Relaxed structures from a DFT study of In on Si's site next to Se on Si's site in Si (Fd-3m)

They can include metastable forms and reference structures, such as a clean host or a free molecule. Learned potentials proposed many of the starting structures, and made any amorphous part.

A periodic cell (InSeSi214, net moment 1 μB), relaxed in HSE06:
216
Lattice="16.3327 0 0 0 0 16.3327 0 -16.3327 0" pbc="T T T"
Si 6.124 -15.65 0.681
Si 11.551 -15.627 0.655
Si 3.424 -12.909 0.682
Si 8.84 -12.923 0.68
Si 14.292 -12.927 0.679
Si 0.682 -10.209 0.681
Si 6.131 -10.202 0.683
Si 11.566 -10.207 0.681
Si 3.41 -7.493 0.68
Si 8.84 -7.493 0.682
Si 14.293 -7.493 0.679
Si 0.705 -4.781 0.654
Si 6.126 -4.766 0.681
Si 11.536 -4.796 0.687
Si 3.406 -2.04 0.679
Si 8.84 -2.04 0.679
Si 0.776 -15.557 0.819
Se 14.153 -2.179 0.817
Si 4.769 -14.287 2.046
Si 10.2 -14.287 2.045
Si 2.046 -11.564 2.046
Si 7.485 -11.565 2.045
Si 12.931 -11.568 2.041
Si 15.654 -8.85 2.043
Si 4.768 -8.848 2.045
Si 10.208 -8.846 2.042
Si 2.046 -6.132 2.044
Si 7.487 -6.124 2.042
Si 12.932 -6.13 2.039
Si 4.765 -3.402 2.041
Si 10.202 -3.401 2.039
Si 7.483 -0.679 2.043
Si 15.668 -14.239 2.081
Si 2.094 -0.665 2.081
Si 15.759 -3.515 2.154
Si 12.818 -0.574 2.154
Si 8.842 -15.651 3.404
Si 3.439 -15.65 3.439
Si 14.317 -15.627 3.42
Si 0.683 -12.894 3.439
Si 6.127 -12.926 3.405
Si 11.571 -12.93 3.401
Si 3.407 -10.206 3.405
Si 8.849 -10.206 3.403
Si 14.29 -10.207 3.405
Si 0.682 -7.49 3.403
Si 6.127 -7.484 3.403
Si 11.568 -7.485 3.404
Si 3.402 -4.762 3.401
Si 8.847 -4.765 3.404
Si 14.284 -4.796 3.435
Si 0.705 -2.015 3.42
Si 6.126 -2.042 3.405
Si 11.537 -2.049 3.435
Si 2.046 -14.287 4.77
Si 7.485 -14.288 4.767
Si 12.927 -14.287 4.771
Si 4.764 -11.568 4.766
Si 10.209 -11.568 4.763
Si 15.652 -11.547 4.787
Si 2.045 -8.847 4.766
Si 7.487 -8.846 4.764
Si 12.929 -8.846 4.763
Si 4.765 -6.124 4.762
Si 10.209 -6.123 4.762
Si 15.661 -6.142 4.78
Si 2.046 -3.406 4.771
Si 7.487 -3.403 4.763
Si 12.932 -3.4 4.769
Si 4.786 -0.681 4.787
Si 10.191 -0.672 4.781
Si 15.656 -0.676 4.777
Si 11.568 -15.651 6.129
Si 0.686 -15.646 6.133
Si 6.134 -15.649 6.137
Si 3.405 -12.928 6.13
Si 8.848 -12.927 6.124
Si 14.292 -12.923 6.132
Si 0.684 -10.199 6.137
Si 6.126 -10.207 6.125
Si 11.568 -10.206 6.123
Si 3.406 -7.485 6.124
Si 8.848 -7.485 6.124
Si 14.289 -7.493 6.132
Si 0.682 -4.765 6.129
Si 6.127 -4.765 6.123
Si 11.568 -4.765 6.124
Si 3.41 -2.041 6.132
Si 8.84 -2.044 6.132
Si 14.293 -2.04 6.131
Si 4.763 -14.29 7.491
Si 10.205 -14.288 7.486
Si 15.652 -14.288 7.49
Si 2.043 -11.57 7.491
Si 7.485 -11.569 7.486
Si 12.927 -11.565 7.487
Si 4.764 -8.848 7.486
Si 10.207 -8.846 7.485
Si 15.652 -8.848 7.487
Si 2.045 -6.128 7.486
Si 7.487 -6.125 7.485
Si 12.929 -6.124 7.485
Si 4.768 -3.406 7.487
Si 10.208 -3.403 7.485
Si 15.654 -3.404 7.489
Si 2.044 -0.681 7.49
Si 7.485 -0.68 7.487
Si 12.929 -0.679 7.489
Si 14.29 -15.65 8.848
Si 8.835 -15.649 8.838
Si 6.123 -12.929 8.849
Si 11.566 -12.926 8.845
Si 3.404 -10.21 8.849
Si 8.846 -10.207 8.846
Si 14.289 -10.202 8.841
Si 0.684 -7.498 8.838
Si 6.126 -7.487 8.846
Si 11.568 -7.484 8.845
Si 3.407 -4.766 8.844
Si 8.849 -4.765 8.845
Si 14.29 -4.766 8.845
Si 0.682 -2.043 8.848
Si 6.131 -2.044 8.841
Si 11.566 -2.042 8.846
Si 3.402 -15.652 8.851
Si 0.681 -12.931 8.851
Si 2.035 -14.297 10.217
Si 7.481 -14.29 10.209
Si 12.926 -14.287 10.203
Si 4.761 -11.572 10.211
Si 10.205 -11.568 10.207
Si 15.65 -11.556 10.195
Si 2.043 -8.852 10.209
Si 7.485 -8.848 10.208
Si 12.927 -8.848 10.203
Si 4.764 -6.128 10.207
Si 10.209 -6.124 10.207
Si 15.652 -6.148 10.186
Si 2.046 -3.407 10.203
Si 7.485 -3.406 10.203
Si 12.931 -3.402 10.207
Si 4.777 -0.683 10.195
Si 10.185 -0.681 10.186
Si 15.653 -0.68 10.206
Si 11.533 -15.65 11.533
Si 14.29 -12.909 11.548
Si 0.683 -4.8 11.533
Si 3.424 -2.043 11.548
Si 0.673 -15.66 11.581
Si 6.121 -15.652 11.569
Si 3.399 -12.934 11.573
Si 8.841 -12.928 11.566
Si 0.681 -10.212 11.569
Si 6.123 -10.21 11.567
Si 11.566 -10.206 11.565
Si 3.405 -7.492 11.566
Si 8.848 -7.485 11.566
Si 14.292 -7.493 11.562
Si 6.127 -4.766 11.565
Si 11.571 -4.762 11.569
Si 8.84 -2.041 11.562
Si 14.292 -2.04 11.566
Si 4.755 -14.297 12.936
Si 10.202 -14.287 12.926
Si 15.63 -14.271 12.91
Si 2.035 -11.578 12.936
Si 7.481 -11.57 12.929
Si 12.926 -11.564 12.926
Si 4.763 -8.852 12.929
Si 15.652 -8.851 12.927
Si 10.205 -8.847 12.927
Si 2.046 -6.131 12.926
Si 7.485 -6.128 12.927
Si 12.927 -6.132 12.926
Si 4.769 -3.407 12.926
Si 10.2 -3.406 12.926
Si 15.668 -3.442 12.877
Si 2.062 -0.703 12.909
Si 7.482 -0.681 12.927
Si 12.891 -0.665 12.878
Si 14.152 -15.557 14.196
Si 0.776 -2.18 14.196
Si 3.39 -15.66 14.299
Si 8.839 -15.646 14.285
Si 0.673 -12.942 14.299
Si 6.121 -12.931 14.291
Si 11.533 -12.894 14.289
Si 3.402 -10.212 14.291
Si 8.835 -10.199 14.288
Si 14.29 -10.209 14.289
Si 0.686 -7.494 14.285
Si 6.134 -7.498 14.288
Si 11.568 -7.491 14.289
Si 3.439 -4.8 14.289
Si 8.842 -4.765 14.289
Si 14.317 -4.781 14.266
Si 6.124 -2.043 14.289
Si 11.551 -2.016 14.266
Si 12.818 -3.515 15.546
Si 12.891 -14.239 15.637
Si 10.191 -6.142 15.644
Si 15.656 -6.139 15.648
Si 2.094 -3.442 15.636
Si 10.194 -0.677 15.648
In 15.733 -0.6 15.572
Si 2.062 -14.271 15.674
Si 7.482 -14.288 15.653
Si 4.777 -11.556 15.654
Si 15.653 -11.567 15.652
Si 10.185 -11.547 15.653
Si 2.044 -8.851 15.653
Si 12.929 -8.85 15.65
Si 7.485 -8.848 15.652
Si 4.786 -6.148 15.653
Si 7.483 -3.404 15.65
Si 4.765 -0.68 15.652

A periodic cell (InSeSi214, charge +1), relaxed in HSE06:
216
Lattice="16.3327 0 0 0 0 16.3327 0 -16.3327 0" pbc="T T T"
Si 11.567 -15.65 0.679
Si 0.681 -15.649 0.679
Si 6.136 -15.649 0.689
Si 3.405 -12.927 0.683
Si 8.848 -12.928 0.679
Si 14.289 -12.929 0.679
Si 0.682 -10.198 0.69
Si 6.126 -10.208 0.681
Si 11.567 -10.209 0.679
Si 3.404 -7.486 0.68
Si 8.847 -7.487 0.681
Si 14.287 -7.498 0.689
Si 0.681 -4.768 0.681
Si 6.125 -4.766 0.68
Si 11.566 -4.766 0.683
Si 3.406 -2.042 0.681
Si 8.837 -2.043 0.69
Si 14.288 -2.042 0.679
Si 4.767 -14.287 2.04
Si 10.207 -14.289 2.038
Si 15.652 -14.289 2.038
Si 2.044 -11.569 2.044
Si 7.487 -11.568 2.04
Si 12.927 -11.569 2.038
Si 4.765 -8.848 2.041
Si 10.207 -8.848 2.04
Si 15.651 -8.844 2.044
Si 2.043 -6.127 2.039
Si 7.487 -6.126 2.041
Si 12.926 -6.128 2.04
Si 4.765 -3.404 2.039
Si 10.208 -3.406 2.044
Si 15.649 -3.405 2.035
Si 2.044 -0.678 2.035
Si 7.483 -0.679 2.044
Si 12.927 -0.681 2.038
Si 3.404 -15.651 3.395
Si 8.838 -15.649 3.391
Si 14.283 -15.644 3.395
Si 0.677 -12.929 3.402
Si 6.125 -12.927 3.402
Si 11.565 -12.926 3.398
Si 3.404 -10.208 3.402
Si 8.847 -10.208 3.401
Si 14.287 -10.199 3.391
Si 0.685 -7.491 3.397
Si 6.127 -7.488 3.4
Si 11.566 -7.486 3.402
Si 3.41 -4.771 3.395
Si 8.847 -4.766 3.402
Si 14.29 -4.765 3.396
Si 0.68 -2.042 3.387
Si 6.13 -2.046 3.397
Si 11.568 -2.038 3.402
Si 15.651 -11.547 4.742
Si 15.641 -6.142 4.746
Si 2.043 -3.404 4.741
Si 4.781 -0.669 4.746
Si 10.186 -0.68 4.742
Si 15.651 -0.68 4.741
Si 2.05 -14.291 4.763
Si 7.487 -14.287 4.76
Si 12.924 -14.285 4.758
Si 4.765 -11.568 4.763
Si 10.207 -11.568 4.762
Si 2.043 -8.849 4.762
Si 7.487 -8.848 4.763
Si 12.925 -8.848 4.76
Si 4.766 -6.128 4.761
Si 10.207 -6.126 4.763
Si 7.488 -3.404 4.762
Si 12.93 -3.411 4.763
Si 6.132 -15.651 6.123
Si 0.645 -15.637 6.114
Si 11.532 -15.648 6.088
Si 3.401 -12.926 6.126
Si 8.845 -12.927 6.122
Si 14.287 -12.893 6.088
Si 0.681 -10.208 6.121
Si 6.125 -10.208 6.123
Si 11.566 -10.206 6.122
Si 3.41 -7.493 6.117
Si 8.847 -7.486 6.123
Si 14.29 -7.493 6.123
Si 0.706 -4.802 6.087
Si 6.132 -4.771 6.117
Si 11.565 -4.762 6.126
Si 3.441 -2.068 6.086
Si 8.846 -2.042 6.121
Si 14.276 -2.006 6.114
Si 15.592 -3.499 7.39
Si 2.138 -0.621 7.389
Si 4.765 -14.291 7.477
Si 10.203 -14.286 7.483
Si 15.636 -14.234 7.45
Si 2.04 -11.567 7.487
Si 7.484 -11.569 7.483
Si 12.925 -11.564 7.483
Si 15.649 -8.854 7.483
Si 4.765 -8.849 7.485
Si 10.208 -8.845 7.483
Si 2.043 -6.147 7.485
Si 7.488 -6.127 7.485
Si 12.93 -6.126 7.477
Si 4.786 -3.404 7.485
Si 10.205 -3.401 7.487
Si 7.492 -0.678 7.483
Si 12.873 -0.664 7.45
Si 14.18 -15.541 8.705
Se 0.782 -2.144 8.745
Si 8.848 -15.649 8.847
Si 0.678 -12.923 8.849
Si 11.541 -12.902 8.847
Si 3.406 -10.208 8.846
Si 8.837 -10.198 8.845
Si 14.288 -10.209 8.846
Si 0.68 -7.501 8.847
Si 6.13 -7.491 8.842
Si 3.441 -4.802 8.821
Si 8.846 -4.768 8.846
Si 6.14 -2.042 8.847
Si 11.562 -2.039 8.849
Si 3.413 -15.637 8.882
Si 6.125 -12.929 8.85
Si 11.568 -7.486 8.85
Si 14.276 -4.774 8.882
Si 7.489 -14.289 10.208
Si 12.899 -14.26 10.192
Si 2.077 -14.234 10.224
Si 10.19 -11.551 10.208
Si 15.65 -11.565 10.21
Si 4.785 -11.547 10.209
Si 2.044 -8.854 10.211
Si 12.927 -8.85 10.208
Si 7.483 -8.844 10.209
Si 4.781 -6.142 10.219
Si 10.186 -6.147 10.209
Si 15.651 -6.147 10.209
Si 7.492 -3.405 10.211
Si 12.873 -3.438 10.224
Si 4.786 -0.68 10.209
Si 10.204 -0.678 10.211
Si 2.138 -3.499 10.268
In 15.519 -0.548 10.341
Si 11.576 -15.657 11.564
Si 6.133 -15.644 11.577
Si 3.439 -12.893 11.573
Si 8.849 -12.929 11.571
Si 14.296 -12.937 11.564
Si 0.681 -10.209 11.572
Si 6.136 -10.199 11.573
Si 11.567 -10.21 11.571
Si 3.404 -7.493 11.57
Si 8.838 -7.498 11.573
Si 14.283 -7.494 11.577
Si 0.645 -4.774 11.584
Si 6.132 -4.765 11.57
Si 11.532 -4.8 11.573
Si 3.413 -2.006 11.584
Si 8.848 -2.042 11.572
Si 0.822 -15.541 11.68
Si 14.18 -2.184 11.68
Si 4.769 -14.285 12.936
Si 10.213 -14.295 12.926
Si 2.044 -11.564 12.935
Si 7.489 -11.569 12.933
Si 12.934 -11.574 12.926
Si 10.207 -8.85 12.933
Si 15.652 -8.85 12.933
Si 4.767 -8.848 12.934
Si 2.05 -6.126 12.93
Si 7.487 -6.129 12.934
Si 12.924 -6.13 12.936
Si 4.765 -3.411 12.93
Si 10.203 -3.406 12.935
Si 7.489 -0.681 12.933
Si 15.668 -14.26 12.961
Si 15.636 -3.438 12.987
Si 2.077 -0.664 12.987
Si 12.899 -0.697 12.961
Si 8.849 -15.65 14.293
Si 14.296 -15.657 14.284
Si 3.439 -15.648 14.328
Si 0.68 -12.902 14.319
Si 6.129 -12.926 14.295
Si 11.571 -12.932 14.289
Si 3.405 -10.206 14.294
Si 8.848 -10.209 14.293
Si 14.289 -10.21 14.293
Si 0.677 -7.486 14.292
Si 6.125 -7.486 14.294
Si 11.565 -7.49 14.295
Si 3.401 -4.762 14.295
Si 8.845 -4.766 14.294
Si 14.287 -4.8 14.328
Si 0.678 -2.039 14.298
Si 6.125 -2.038 14.292
Si 11.541 -2.041 14.319
Si 12.934 -14.295 15.647
Si 2.044 -14.286 15.657
Si 7.489 -14.289 15.653
Si 4.765 -11.568 15.653
Si 10.21 -11.571 15.65
Si 15.652 -11.551 15.67
Si 12.927 -8.85 15.653
Si 2.044 -8.845 15.652
Si 7.487 -8.848 15.653
Si 4.765 -6.126 15.653
Si 10.207 -6.126 15.653
Si 15.651 -6.147 15.674
Si 2.04 -3.401 15.655
Si 7.483 -3.406 15.652
Si 12.925 -3.406 15.657
Si 4.785 -0.68 15.674
Si 10.19 -0.68 15.67
Si 15.649 -0.678 15.656

A periodic cell (InSeSi214, charge +1), relaxed in HSE06:
216
Lattice="16.3327 0 0 0 0 16.3327 0 -16.3327 0" pbc="T T T"
Si 11.558 -15.638 0.646
Si 0.695 -4.775 0.646
Si 6.123 -15.65 0.681
Si 3.429 -12.904 0.681
Si 8.846 -12.931 0.678
Si 14.293 -12.924 0.679
Si 0.683 -10.21 0.681
Si 6.134 -10.199 0.683
Si 11.564 -10.209 0.682
Si 3.402 -7.487 0.678
Si 8.84 -7.492 0.686
Si 14.29 -7.502 0.681
Si 6.124 -4.768 0.682
Si 11.53 -4.803 0.707
Si 3.409 -2.04 0.679
Si 8.831 -2.043 0.681
Si 0.79 -15.542 0.823
Se 14.187 -2.145 0.784
Si 4.768 -14.287 2.045
Si 2.046 -11.565 2.045
Si 7.487 -11.57 2.045
Si 12.931 -11.568 2.041
Si 10.205 -8.85 2.043
Si 15.654 -8.854 2.045
Si 4.763 -8.845 2.045
Si 7.482 -6.127 2.043
Si 12.928 -6.148 2.043
Si 4.765 -3.402 2.041
Si 10.184 -3.405 2.043
Si 7.478 -0.679 2.045
Si 10.206 -14.293 2.051
Si 15.667 -14.235 2.078
Si 2.04 -6.126 2.051
Si 15.711 -3.5 2.138
Si 2.098 -0.665 2.078
Si 12.833 -0.622 2.138
Si 8.839 -15.652 3.405
Si 3.439 -15.649 3.44
Si 14.326 -15.638 3.414
Si 0.684 -12.894 3.44
Si 6.126 -12.928 3.406
Si 11.57 -12.927 3.402
Si 3.405 -10.207 3.406
Si 8.846 -10.209 3.405
Si 14.29 -10.209 3.407
Si 0.681 -7.494 3.405
Si 6.123 -7.487 3.405
Si 11.561 -7.494 3.411
Si 3.406 -4.763 3.402
Si 8.839 -4.772 3.411
Si 14.264 -4.803 3.441
Si 11.53 -2.068 3.441
Si 0.695 -2.007 3.414
Si 6.124 -2.043 3.407
Si 2.047 -14.286 4.77
Si 7.484 -14.288 4.768
Si 12.92 -14.293 4.765
Si 4.764 -11.569 4.766
Si 10.206 -11.569 4.765
Si 15.652 -11.548 4.786
Si 12.928 -8.85 4.766
Si 2.045 -8.849 4.768
Si 7.484 -8.849 4.765
Si 4.764 -6.127 4.765
Si 10.204 -6.128 4.767
Si 15.662 -6.143 4.782
Si 2.04 -3.412 4.765
Si 7.483 -3.405 4.766
Si 12.928 -3.404 4.787
Si 4.785 -0.681 4.786
Si 10.189 -0.671 4.782
Si 15.652 -0.681 4.787
Si 11.566 -15.652 6.132
Si 0.688 -15.645 6.133
Si 6.133 -15.65 6.137
Si 3.405 -12.927 6.13
Si 8.846 -12.928 6.126
Si 14.293 -12.931 6.126
Si 0.683 -10.2 6.137
Si 6.124 -10.209 6.127
Si 11.566 -10.209 6.126
Si 3.404 -7.487 6.126
Si 8.844 -7.489 6.128
Si 14.285 -7.492 6.131
Si 0.681 -4.766 6.132
Si 6.123 -4.767 6.126
Si 11.561 -4.772 6.133
Si 3.402 -2.039 6.126
Si 8.84 -2.048 6.131
Si 14.29 -2.043 6.14
Si 4.763 -14.289 7.49
Si 10.203 -14.288 7.488
Si 15.651 -14.29 7.49
Si 2.043 -11.569 7.49
Si 7.484 -11.569 7.488
Si 12.926 -11.57 7.484
Si 4.764 -8.849 7.487
Si 10.206 -8.849 7.487
Si 15.652 -8.845 7.484
Si 2.045 -6.129 7.488
Si 7.484 -6.127 7.487
Si 12.928 -6.127 7.489
Si 4.763 -3.407 7.484
Si 10.205 -3.405 7.489
Si 15.654 -3.406 7.493
Si 2.043 -0.681 7.49
Si 7.487 -0.68 7.484
Si 12.926 -0.679 7.493
Si 3.403 -15.651 8.849
Si 8.834 -15.65 8.839
Si 14.29 -15.65 8.849
Si 0.682 -12.93 8.849
Si 6.122 -12.929 8.849
Si 11.566 -12.928 8.845
Si 3.404 -10.21 8.849
Si 8.845 -10.209 8.847
Si 14.288 -10.199 8.838
Si 0.683 -7.499 8.839
Si 6.124 -7.488 8.847
Si 11.566 -7.487 8.848
Si 3.405 -4.767 8.845
Si 8.846 -4.767 8.848
Si 14.29 -4.768 8.847
Si 0.683 -2.043 8.849
Si 6.134 -2.044 8.838
Si 11.564 -2.043 8.847
Si 2.037 -14.296 10.214
Si 7.482 -14.289 10.208
Si 12.926 -14.287 10.204
Si 4.761 -11.572 10.21
Si 10.205 -11.569 10.207
Si 15.652 -11.552 10.191
Si 2.043 -8.851 10.208
Si 7.484 -8.849 10.208
Si 12.926 -8.845 10.208
Si 4.764 -6.127 10.207
Si 10.206 -6.127 10.208
Si 15.652 -6.147 10.187
Si 2.046 -3.406 10.204
Si 7.487 -3.407 10.208
Si 12.931 -3.402 10.206
Si 4.781 -0.681 10.191
Si 10.185 -0.681 10.187
Si 15.654 -0.679 10.205
Si 11.532 -15.649 11.533
Si 14.29 -12.904 11.542
Si 0.684 -4.801 11.533
Si 3.429 -2.042 11.542
Si 0.675 -15.658 11.577
Si 6.122 -15.651 11.568
Si 3.4 -12.933 11.572
Si 8.841 -12.927 11.566
Si 0.682 -10.211 11.568
Si 6.122 -10.21 11.567
Si 11.566 -10.207 11.566
Si 3.405 -7.491 11.566
Si 8.846 -7.487 11.567
Si 14.293 -7.487 11.569
Si 6.126 -4.767 11.566
Si 11.57 -4.763 11.566
Si 8.846 -2.039 11.569
Si 14.293 -2.04 11.562
Si 4.757 -14.296 12.934
Si 10.202 -14.286 12.925
Si 15.635 -14.261 12.9
Si 2.037 -11.575 12.934
Si 7.482 -11.569 12.928
Si 12.926 -11.565 12.925
Si 4.763 -8.851 12.928
Si 15.651 -8.851 12.928
Si 10.203 -8.849 12.926
Si 2.047 -6.131 12.925
Si 7.484 -6.129 12.926
Si 12.92 -6.127 12.931
Si 4.768 -3.406 12.925
Si 10.206 -3.412 12.931
Si 15.667 -3.439 12.874
Si 2.072 -0.697 12.9
Si 7.482 -0.681 12.928
Si 12.894 -0.665 12.874
Si 14.148 -15.543 14.181
Si 0.79 -2.185 14.181
Si 3.395 -15.658 14.296
Si 8.838 -15.645 14.283
Si 0.675 -12.938 14.296
Si 6.122 -12.93 14.29
Si 11.532 -12.894 14.288
Si 3.403 -10.211 14.29
Si 8.834 -10.2 14.288
Si 14.29 -10.21 14.288
Si 0.688 -7.495 14.283
Si 6.133 -7.499 14.288
Si 11.566 -7.494 14.291
Si 3.439 -4.801 14.288
Si 8.839 -4.766 14.291
Si 14.326 -4.775 14.277
Si 6.123 -2.043 14.288
Si 11.558 -2.007 14.277
In 15.783 -0.55 15.521
Si 12.894 -14.235 15.636
Si 10.189 -6.143 15.642
Si 12.833 -3.5 15.593
Si 2.098 -3.439 15.636
Si 2.072 -14.261 15.669
Si 7.482 -14.29 15.653
Si 4.781 -11.552 15.652
Si 15.654 -11.566 15.65
Si 10.185 -11.548 15.652
Si 2.043 -8.851 15.653
Si 12.926 -8.855 15.65
Si 7.487 -8.845 15.651
Si 4.785 -6.147 15.652
Si 15.652 -6.148 15.652
Si 7.478 -3.406 15.65
Si 4.766 -0.679 15.65
Si 10.185 -0.681 15.652
